Computed values

At the DFT-PBEsol level, NbRh12V3 [Im-3m] (in the unit cell of V3SbRh12) shows an electronic density of states near the Fermi level (within about 0.4 eV) of 0.736 states/eV per atom.
At the MACE-MPA-0 (machine-learned potential) level, Al5Ir2Nb [I4/mmm] (remark: without LO-TO splitting) shows a highest optical phonon frequency at Γ of 344 1/cm.
According to DFT-PBEsol, CuGe6Pt3 [R-3m] (+3% axial strain along [0001] at fixed cross-section) has an electronic density of states near the Fermi level (within about 0.2 eV) of 0.358 states/eV per atom, an E_strained − E_unstrained of 9.891 meV/atom and a uniaxial normal stress (compression negative) of 6.049 GPa.
At the DFT-PBEsol level, GaPtSr [P213] shows a formation energy of -0.79 eV atom⁻¹.
According to PET-OMat-S (machine-learned potential), Ba2CoAgN2 [Pmmm] has a V/N of 20.8 Å³ per atom.
According to DFT-r2SCAN, CsMnO4Rb2 [I-4] has a formation energy of -1.79 eV atom⁻¹.
When Fe3Ga (Fm-3m) is measured, the ordered moment is 2.18 μB (for Fe, 298 K, site D). According to SOGGA, L12 Fe3Ga [Pm-3m] (spins up-up-down) has an electronic density of states near the Fermi level (within about 0.2 eV) of 1.221 states/eV per atom, a mean Fermi speed of 1.830 10⁵ m/s, a spin polarisation of the electronic states near the Fermi level of 5.82 %, a largest local spin magnetic moment μ_spin of 1.914 μB and an energy difference E − E(ferromagnetic start) of 237.5 meV per Fe atom.
According to DFT-PBEsol, Ag6AlNi [P4/mmm] has a lowest q = 0 optical phonon frequency ν_opt (minus sign if imaginary) of 87.28 1/cm.
At the DFT-r2SCAN level, Sc5P4S [I4/mmm] shows a compression modulus of 103 GPa.
According to rVV10, C18H12AgS12 [P-1] has a formation energy of 0.01 eV atom⁻¹.
According to OFR2, FeHfNi6 [P4/mmm] (-1% [001] uniaxial strain) has a net magnetization of 0.60 Bohr magnetons per atom.
According to DFT-r2SCAN, ordered Cd0.75Hg0.25Te [Fmm2] (+0.75% [110] uniaxial strain) has an electron band mass of 0.06 m_e.
According to SevenNet-0 (machine-learned potential), ordered ScSb0.5As0.25P0.25 [P-3m1] has a V/N of 22.4 Å³ per atom.
According to DFT (LDA), FeNTi2 [P63/mmc] (remark: doubtful) has a compression modulus of 237 GPa.
At the M05 level, F6K2LaNa [I4/m] (ε_biax = +0.75% in the (001) plane) shows a calculated minimum direct band gap of 9.219 eV.
According to SevenNet-l3i5 (machine-learned potential), C3Si2V [Cm] has a modulus of rigidity (Hill average) of 81.16 GPa, a modulus of elasticity (Hill average) of 215.8 GPa, an E_rel (reference: Cmc21 ordering, 44% unlike pairs) of -8.123 meV/atom, a Poisson's ratio νH in the Hill approximation of 0.329, a polycrystalline longitudinal elastic wave velocity vl of 9.324 km s⁻¹ and a transverse elastic wave velocity in the polycrystal of 4.704 km s⁻¹.